{"formula": "ScPt6Zn", "sg": "P4/mmm", "xc": "r²SCAN", "heat of formation [eV/atom]": -0.76}
{"formula": "K4Nb6O13 (potassium niobium oxide)", "sg": "No. 139", "case": "(001) slab", "xc": "r²SCAN", "E_surf [J/m2]": 0.21}
{"formula": "intermetallic PdCu3", "sg": "No. 139", "xc": "r²SCAN", "K0 [GPa]": 169}
{"formula": "K18Ni10Sn11O40 (potassium nickel tin oxide)", "sg": "No. 1", "case": "point defect V_Sn^{0}, tin-rich environment", "xc": "r²SCAN+U", "formation enthalpy [eV]": 1.64}
{"formula": "Hf18C12Te5", "sg": "No. 162", "xc": "r²SCAN", "remark": "with most of the surface rearranged", "fractional area of the dominant set of symmetry-equivalent faces on the Wulff polyhedron [%]": 91, "flatness of the equilibrium crystal shape": 22.00, "elongation of the Wulff shape": 1, "Wadell sphericity of the Wulff polyhedron": 0.28}
{"formula": "Na2CdSiO4", "sg": "No. 7", "xc": "HSE06", "theoretical band gap [eV]": 4.19}
{"formula": "intermetallic Fe2Ga", "sg": "No. 62", "xc": "r²SCAN", "max. atomic moment [Bohr magnetons]": 2.66, "magnetisation μ0M [T]": 1.56, "abs((N_↑ − N_↓)/(N_↑ + N_↓)) at EF [%]": 14, "energy change from FM to the most stable non-FM ordering [meV per magnetic atom]": 113}
{"formula": "Al3Si2AsS2", "sg": "P3m1", "case": "(11-23) surface", "xc": "r²SCAN", "remark": "perhaps lowered by a distortion", "E_surf [J/m2]": 0.82}
{"formula": "LiCu2Cd2In3Se8", "sg": "No. 25", "xc": "r²SCAN", "ion-clamped dielectric constant (r²SCAN)": 8.25}
{"formula": "LiNiTi(PO4)2", "sg": "No. 11", "xc": "r²SCAN+U", "heat of formation [eV/atom]": -2.51}
{"formula": "intermetallic Ti4CuAu3", "sg": "No. 25", "xc": "LDA", "crystal density [g cm⁻³]": 11.62, "formation energy with respect to competing phases [meV atom⁻¹]": 55, "DOS at the Fermi level [per eV per atom]": 0.96}
{"formula": "tetragonal zircon BiVO4", "sg": "No. 141", "experimental value": "density 6.25 g/cm³ (dreyerite, X-ray)", "xc": "r²SCAN+U", "crystal density [g cm⁻³]": 6.26, "formation energy with respect to competing phases [meV atom⁻¹]": -56}